Simulation summary

[transition-state theory on HSE06-D3(BJ)//r²SCAN+rVV10] otherwise H-covered Ge0.875Sn0.125(001)-2×1, strained to the lattice of Ge (−1.9%), reaction SiHCl3(g) → SiHCl2* + Cl* (dissociative adsorption) at the two atoms of one dimer (bare Ge and bare Ge), 2.56 nm² cell (remark: r2SCAN+rVV10 missed its lab check on barriers; a barrierless path may exist; one random arrangement of the alloy): log10 of the rate of crossing the barrier in s⁻¹ (from the gas at 1 Torr, per free site, 300 °C) = 1.2, log10 of the rate of crossing the barrier in s⁻¹ (from the gas at 1 Torr, per free site, 400 °C) = 1.2, log10 of the rate of crossing the barrier in s⁻¹ (from the gas at 1 Torr, per free site, 500 °C) = 1.2, log10 of the rate constant of crossing the barrier in s⁻¹ (from the adsorbed state, 300 °C) = 7.9, log10 of the rate constant of crossing the barrier in s⁻¹ (from the adsorbed state, 400 °C) = 8.5, log10 of the rate constant of crossing the barrier in s⁻¹ (from the adsorbed state, 500 °C) = 8.9
[optB88-vdW on rev-vdW-DF2 geometries] bare monoclinic HfO2(-111), ordered monolayer of the carboxylic acid C13H10O2 (R-COOH → RCOO* + H*, R = biphenyl-4-yl, H* on a surface anion), 2.29 molecules per nm², 1 per cell (remark: not checked against measurements): reaction energy per molecule (from the uncoated surface and the gas, negative if favourable) = -3.41 eV
[harmonic transition-state theory on optB88-vdW//rev-vdW-DF2] formation of CN* and C* from CCN* on the Ni-terminated (100) facet of δ-phase Ni2Si (axis convention b < a < c) (remark: the same calculation in rev-vdW-DF2 missed its lab check on barriers): log10 of the forward rate constant in s⁻¹ (200 °C) = 1.8, log10 of the forward rate constant in s⁻¹ (300 °C) = 3.8, log10 of the forward rate constant in s⁻¹ (400 °C) = 5.2, log10 of the backward rate constant in s⁻¹ (300 °C, per site at unit coverages) = 2.2
[r²SCAN+rVV10] initially bare MgO(100), after replacing 5.7 O per nm² by 2 Cl each, reaction O(surface) + Cl2(g) → 2 Cl(surface) + 1/2 O2(g), 1.41 nm² slab cell (remark: not checked against measurements; a rebuilt layer, which a real surface needn't reach): mean reaction energy (from zero up to this coverage) = -0.54 eV